## manganese hafnium bromide MnHfBr6 (space group P-31c, trigonal), T = 300 K
r2SCAN+U+rVV10 results
median phonon group velocity (heat-carrying modes, minimum-κ direction): 1.1 km/s
median relaxation time τ of the heat carriers in the most thermally resistive direction: 17 ps

## FeRh2Se4 (space group C2/m), at 600 K
r2SCAN results
median phonon group velocity (heat-carrying modes, minimum-κ direction): 1.2 km/s
median relaxation time τ of the heat carriers in the most thermally resistive direction: 3.3 ps